compound & symmetry & case & theory & calculated band gap [eV] & expt. \\
\hline
alpha-quartz SiO2 & P3121 & +1% uniaxial strain along [0001] & PBE0@PBE & 8.42 & unstrained SiO2 (quartz, P3121): band gap = 9.0 eV (approximate) \\
rock-salt MgS & Fm-3m & -2% biaxial strain in the (001) plane & DFT-LDA & 2.60 & - \\
Al2NCl & P3m1, no. 156 & at a pressure of 4 GPa & rVV10 & 0.00 & - \\
BaLaBi & I4/mmm & - & GGA-PBE & 0.00 & - \\
tetragonal NaNbO3 & P4/mbm & - & HSE06@PBE & 3.57 & NaNbO3 (Pbcm): band gap = 3.48 eV \\
SnO2 & P3121, no. 152 & - & GGA-PBE & 1.81 & SnO2 (phase not stated): band gap = 3.5 eV (before swift heavy ion irradiation) \\
Si5C3Ge2 & I-4m2, no. 119 & -1.6% isotropic strain within the (001) plane & PBE+SOC & 0.00 & - \\
TaAlO4 & I41md, no. 109 & - & HSE06@PBE & 4.57 & - \\